First-principles data

Ge/Si(001)-2×1 with its top layer made of Ge and nothing else adsorbed, reaction C3H7* → H* + C3H6(g) (β-hydride elimination; the group's β H atom goes to a surface Ge atom that is two bonds from its site) at the two atoms of one dimer (Ge-C3H7 and Ge-H), computational cell spanning 2.36 nm^2
functional: r2SCAN+rVV10
remark: a state with two lone dangling bonds may have a lower, spin-polarized form
product bond length r(H–Ge) for the newly formed bond: 1.54 Å

bimolecular oxidative-addition reaction between Mo(CO)5(g) and H2S(g) producing MoH(SH)(CO)5(g)
functional: transition-state theory with Eckart tunneling on ωB97M-V//ωB97X-D3(BJ)
remark: this method missed its lab check on rates; overstated, as the saddle lies below the reactants; may be far slower at low pressure
log10 of the bimolecular rate constant in cm³/(molecule·s) at 100 °C (high-pressure limit): -13.0
log10 of the bimolecular rate constant in cm³/(molecule·s) at 200 °C (high-pressure limit): -12.9
log10 of the bimolecular rate constant in cm³/(molecule·s) at 300 °C (high-pressure limit): -12.9
log10 of the bimolecular rate constant in cm³/(molecule·s) at 400 °C (high-pressure limit): -12.8